Computed values

When a (110)-oriented surface of HfZrAg in I4mm, no. 107 (4.5 Å thin film) is calculated with HSE06, the electron work function is 3.89 eV. We ran PBEsol on a (110)-oriented surface of Sb₂OS₂ in Cmc2₁, no. 36 (7.4 Å thin film) and found that its VBM depth below vacuum is 5.86 eV. When a thin film exposing the (010) face of Ni₂SnSb (~10 Å thick, indexed on the ordered crystal's axes, outermost Sn replaced by Ge) is calculated with HISS, the electronic density of states near the Fermi level (within about 0.2 eV) is 0.351 states/eV per atom. We ran LDA on Au_In (site 2 of 2) in epsilon-InSe in P6̄m2, no. 187 (1 in every 16 substituted) (remark: doubtful: it includes the strain energy of another functional's geometry) and found that its substitutional energy is 1.67 eV. We ran PBEsol on Ni₆Si₇Ge in Pm, no. 6 and found that its electronic density of states near the Fermi level (within about 0.4 eV) is 0.323 states/eV per atom and its mixing energy relative to Ni₃Si₄ and Ni₃Ge₄ in the R3̄m structure is 16.84 meV atom⁻¹. When Hg₂SnSiP₄ in Ama2, no. 40 is calculated with PBEsol, the average volume per atom is 23.1 Å^3/atom. We ran r2SCAN+D3(BJ) on TaS₂ in R3̄m, no. 166 and found that its length of lattice vector a is 3.362 Å and its lattice parameter c is 18.15 Å. We ran HSE12s on Bi_Pd (site 2 of 2) in TiAl3-type Pd₃In (1 in every 24 substituted) and found that its electronic density of states near the Fermi level (within about 0.4 eV) is 0.280 states/eV per atom. When a (101̄0)-oriented surface of YCuZn in P6̄2m, no. 189 (18.3 Å thin film) is calculated with r2SCAN+SOC (remark: doubtful: it includes the strain energy of another functional's geometry), the surface energy is 1.59 J/m2. We ran r2SCAN+rVV10 on Ga_Ti in monoclinic Ba₂TiO₄ (1 in every 4 substituted) and found that its M_tot per cell is 1 μB and its highest spin moment of any atom is 0.656 μB. We ran PET-OMat-S (machine-learned potential) on Mn8N in Fm-3m and found that its compression modulus is 141 GPa. We ran LDA on a (110)-oriented surface of V₃SiC in Cmcm, no. 63 (11.5 Å thin film) and found that its electron work function is 4.02 eV.